First-principles data

HSE03 predicts that β1-Ni3Si (-1% axial strain in the [110] direction) has a lowest optical-branch frequency at the BZ center (negative for an imaginary mode) of 203.8 cm-1.

PET-MAD-S 1.6 (machine-learned potential) predicts that orthorhombic GaAl4N5 in Imm2 has a lowest optical-branch frequency at the BZ center (negative for an imaginary mode) of 163.8 cm-1, a mean phonon thermal conductivity κ_ph at a temperature of 300 K of 106.6 W/(m K) and a mean phonon thermal conductivity κ_ph at 300 K, excluding phonon-isotope scattering of 110.3 W/(m K).

r2SCAN meta-GGA gives orthorhombic Sc3GeSe2 in Immm (-1.5% axial strain in the [100] direction) a lowest optical-branch frequency at the BZ center (negative for an imaginary mode) of 111.9 cm-1.

DFT (PBEsol) predicts that KBiTi2O6 in P4mm has a lowest optical-branch frequency at the BZ center (negative for an imaginary mode) of 65.32 cm-1.

r2SCAN+D3(BJ) predicts that Na3AuI2 in I4/mmm has a lowest optical-branch frequency at the BZ center (negative for an imaginary mode) of 20.21 cm-1, an average high-frequency dielectric constant of 3.939, a n_avg (long-wavelength limit, mean over directions) of 1.985 and a signed birefringence (n_ε − n_ω) of -0.030.

PET-OMat-S (machine-learned potential) predicts that hexagonal BaAg2Ga3 in P6/mmm has a lowest optical-branch frequency at the BZ center (negative for an imaginary mode) of 50.22 cm-1.

r2SCAN meta-GGA predicts that rhombohedral In6AlSb7 in R3m has a lowest optical-branch frequency at the BZ center (negative for an imaginary mode) of 21.39 cm-1, a mean phonon thermal conductivity κ_ph at a temperature of 300 K of 11.37 W/(m K), a lattice thermal conductivity perpendicular to the c axis at 300 K of 12.44 W/(m K), a c-axis lattice thermal conductivity at 300 K of 9.231 W/(m K) and a mean phonon thermal conductivity κ_ph at 300 K, excluding phonon-isotope scattering of 11.44 W/(m K).

rVV10 predicts that monoclinic Hf4S5Te3 in Pm (-0.8% axial strain in the [100] direction) has a lowest optical-branch frequency at the BZ center (negative for an imaginary mode) of 18.47 cm-1.

PET-MAD-S 1.6 (machine-learned potential) gives orthorhombic SiC in Imm2 a lowest optical-branch frequency at the BZ center (negative for an imaginary mode) of 333.3 cm-1.

DFT (PBEsol) gives monoclinic Sn2As2Te5 in Cm (using the Sn2Sb2Te5 cell parameters) a lowest optical-branch frequency at the BZ center (negative for an imaginary mode) of -81.77 cm-1.

r2SCAN meta-GGA gives tetragonal WZnAl2 in I-4m2 (-1% equibiaxial strain in (001)) a lowest optical-branch frequency at the BZ center (negative for an imaginary mode) of 136.7 cm-1.

DFT-LDA predicts that monoclinic GaAlS2Se in Cm has a lowest optical-branch frequency at the BZ center (negative for an imaginary mode) of 87.80 cm-1.

r2SCAN meta-GGA gives Mg2AgInSe4 in I-42m (+0.75% biaxial strain in the (100) plane) a lowest optical-branch frequency at the BZ center (negative for an imaginary mode) of 46.61 cm-1, an average high-frequency dielectric constant of 5.596 and a n_avg (long-wavelength limit, mean over directions) of 2.365.

sX-LDA predicts that Xe in P63/mmc (at 4.5 GPa) has a lowest optical-branch frequency at the BZ center (negative for an imaginary mode) of 45.97 cm-1.

HSE06 hybrid DFT predicts that AuGeSb in P3m1 has a lowest optical-branch frequency at the BZ center (negative for an imaginary mode) of 91.93 cm-1.

r2SCAN meta-GGA gives BiSeO in I4/mmm (at 4 GPa) a lowest optical-branch frequency at the BZ center (negative for an imaginary mode) of 53.21 cm-1.